Q: What does optB88-vdW//rev-vdW-DF2 give for the reaction SiCl2OCH3* → CH3O* + SiCl2* on Si-terminated NbSi2(10-12) (remark: the same calculation in rev-vdW-DF2 missed its lab check)?
A: The intrinsic activation energy of the surface step, from the adsorbed reactant is 0.48 eV.

Q: What does LDA give for wurtzite GaN doped with 16.7% La on the cation sites ((0001)-oriented film at +3% epitaxial strain, biaxial, one Ga40La8N48 special quasirandom structure, uniform switching through the hexagonal layered (h-BN-type) phase) (remark: not checked against measurements)?
A: The ΔEsw (switching barrier) is 353.8 meV per formula unit, the total energy change on polarization reversal with the dopant configuration frozen is 5.5 meV per formula unit and the spontaneous polarization Ps (half the switched charge along c) is 110.0 μC cm⁻².

Task: estimate the LDA result for HfO2:Mg (Pca2₁, 3.12% cation-site substitution, 1.56% of O sites vacant for charge balance) ((111) film under +1% biaxial strain, one quasirandom Hf31MgO63 supercell, lowest of the unconstrained polarization-reversal paths found, 32 f.u. reversed) (remark: not checked against measurements).
Answer: ΔEsw (switching barrier) 54.4 meV per formula unit

Task: estimate the r2SCAN+rVV10 result for the reaction [C5H7O2]* + TiCl4 → Cl* + [C5H7O2]TiCl3 at a full inhibitor layer of acetylacetone (enol) (bound by Hacac + NH2* → C5H7O2* + NH3; 3.4 per nm²) on a-Si3N4 with an areal density of 4.3 per nm² for NH2 and 4.3 per nm² for NH (surface cell area 1.16 nm²) (remark: one patch of a glass that a learned potential made; the slab has a lower form).
Answer: interatomic distance between the reacting titanium and oxygen atoms at the transition state 3.78 Å, interatomic distance between the reacting chlorine and silicon atoms at the transition state 2.86 Å, interatomic distance between the reacting titanium and chlorine atoms at the transition state 2.53 Å and interatomic distance between the reacting oxygen and silicon atoms at the transition state 3.50 Å

Task: estimate the ωB97M-V/SMD//B3LYP-D4 result for the formation of SiH3(OH) and SiF2(OH)2 from HF and SiF(OH)2(OSiH3) in aqueous solution (1 M undissociated species in pure water, implicit solvent only) (remark: checked against only a few measurements; the continuum hydrates HF too weakly).
Answer: Gibbs free energy of reaction at 25 °C -25.3 kJ mol⁻¹ and electronic energy change of the reaction -19.7 kJ mol⁻¹

Q: What does LAK ΔSCF on r2SCAN geometries give for an O atom (neighbours Ga at 1.82 Å (which has 4 O), In at 2.16 Å (5 O), In at 2.19 Å (6 O); 3.47 Å from the defect) at an O vacancy holding one H (charge +1; as H on metal; the missing O was bonded to 1 In, 1 Ga and 1 Zn; nearest metals In at 2.1 Å, Zn at 2.4 Å, Ga at 3.3 Å, In at 3.5 Å and Zn at 3.7 Å) in reduced-density amorphous InGaZnO4 (ρ = 5.24 g cm⁻³) (remark: not checked against measurements; a learned potential made the glass; includes a lasting rearrangement of the glass; without the cell's charged background, about 0.2 eV higher per unit of positive charge)?
A: The XPS chemical shift ΔEb of the O 1s level relative to its mean in the defect-free film is -0.35 eV.

Task: estimate the r2SCAN result for interstitially incorporated Ir in amorphous Zr41Si11N48 (geometry-optimized from the largest cavities, site average) (remark: a learned potential made the glass).
Answer: QB(Ir) at the TS of the lowest-Ea hop -1.53 e, volume of the Bader basin of Ir at the easiest hop's saddle 26.6 Å³, atomic magnetic moment of Ir at the saddle of the minimum-barrier hop 0.0 μ_B and NN distance of Ir (saddle point, lowest-barrier hop) 2.21 Å

Q: What does r2SCAN with HSE06 band edges give for interstitial F in Si2ON2 in Cmc21 (in the growth that favours it most, with chemical potentials relative to the elements of -3.84 eV for F) (remark: a lower state may be missing; not checked against measurements)?
A: The defect formation energy at the valence band maximum (q = +1) is 3.02 eV, the defect formation energy at the valence band maximum (q = 0) is 3.88 eV, the defect formation energy at the valence band maximum (q = -1) is 5.15 eV and the midgap formation energy is 1.84 eV.